Calculated properties

hydroxylated (-111) surface of monoclinic HfO2 with 2.3 terminal OH/nm² and 2.3 bridging OH/nm², band of the Al-O stretch of O bonded to Al and two Hf (mixed with the skeletal bend at Hf bonded to C and six O; one mode per cell) at the reacting site after the step O-H* + AlMe3 → O-AlMe2* + CH4, A_cell = 1.3 nm²; r2SCAN+rVV10 (remark: the product may have lower forms); d_avg of the bonds involved in the stretching mode 1.768 angstrom; Cartesian interatomic force constant along the bond 13.8 eV/Å²; fraction of the band's vibrational character from the assigned motion 51 %
a-GeS2, one Cl2 molecule, lowest-energy site in one cell, centered 2.84 Å from the nearest atom of the pristine glass, shortest contact Cl–S 2.61 Å; PBE0-D3(BJ) on r2SCAN+rVV10 geometries (remark: not checked against measurements; a learned potential made the glass; for the intact gas, which may also react with the glass); gas insertion energy E_ins (w.r.t. the free gas, negative for binding) -0.40 eV
amorphous indium gallium zinc oxide (In:Ga:Zn = 2:3:1 in atomic ratio) with interstitial hydrogen, site mean; HSE06 (relaxed in HSE06) + transition-state theory with r2SCAN prefactors (remark: a learned potential made the glass; not checked against measurements; in r2SCAN it would probably ionise first at some sites); lg(k/s⁻¹) for the lowest-barrier H jump from metal to metal at 100 °C in charge state -1 1.0
monoclinic ZrO2 (P2_1/c), F_O-Ca_Zr, charge 0, spin 1/2, on the O site with 3 Zr at a mean 2.09 Å, about C1 symmetry, nucleus: O with 2 Zr at 2.06 to 2.14 Å, 1 O at 2.13 Å and 1 Ca at 2.36 Å, with the most spin; r2SCAN on HSE06 geometries (remark: this charge is never the stable one); C_Q(¹⁷O) -9.66 MHz; atomic spin population (Voronoi partitioning) 0.575 electrons